Simulation summary

* hexagonal SiC (4H, P6₃mc) with 1.3×10²¹ Be atoms/cm³ occupying 2.78% of the C positions, periodic array of neutral dopants, site beside 4 Si (quasi-cubic), at the undoped r2SCAN lattice, site symmetry 3m, no spin-orbit coupling: TASK on r2SCAN geometries (remark: not checked against measurements; another form is close in energy, and other methods may prefer it; the valence band edge is ill-defined) theoretical centroid of the lowest minority-spin in-gap impurity band above the VBM 0.97 eV, theoretical bottom of the lowest minority-spin impurity band in the gap, above the valence band edge 0.82 eV, theoretical upper edge of the lowest impurity band for minority spin in the forbidden gap relative to the valence-band top 1.13 eV, fractional occupancy of the lowest in-gap impurity band in the minority spin channel 91 %, percentage of the lowest minority-spin impurity band in the gap residing on Be 27 %, share of the lowest minority-spin intragap impurity band carried by the host atoms adjacent to the Be dopant 31 %